First-principles data

compound & symmetry & system & functional & remark & E − E(P1 ordering) [meV per atom] \\
\hline
ordered Ga0.5Al0.5As & Cm, no. 8 & ordered variant in Cm & PBE+D3(BJ) & doubtful: it includes the strain energy of another functional's geometry & -0.858 \\